DFT results

AgCu<sub>2</sub>PS<sub>4</sub> (space group Pmn2<sub>1</sub>, orthorhombic), C dopant on a S site (site 1 of 3), 1 in 16 by DFT (r2SCAN) => calculated widest DOS gap near the Fermi level E<sub>F</sub> 1.271 eV, calculated energy of the lowest unoccupied state relative to the highest occupied state 0.000 eV
WMoSe3Te (space group Pmm2), S substituting for Se (site 2 of 3), 1 in 12 by GW (G₀W₀@PBEsol) => calculated widest DOS gap near the Fermi level E<sub>F</sub> 1.084 eV, calculated energy of the lowest unoccupied state relative to the highest occupied state 1.084 eV
GeO<sub>10</sub>Si<sub>4</sub> (space group Cm, monoclinic), N dopant on an O site (site 3 of 7), 1 in 20 by hybrid DFT (HSE06) => calculated widest DOS gap near the Fermi level E<sub>F</sub> 3.105 eV, calculated energy of the lowest unoccupied state relative to the highest occupied state 3.105 eV, net spin magnetisation per cell 1 μ_B, maximum spin magnetic moment on a single atom 0.618 μ_B
Na2YInI6 (space group R3), Cd substituting for Na (site 2 of 2), 1 in 6 by DD-RSH-CAM (remark: doubtful) => calculated widest DOS gap near the Fermi level E<sub>F</sub> 1.735 eV